First-principles data

## FrAu3Se2 (#12)
DFT-PBEsol results
average volume per atom: 30.3 A^3/atom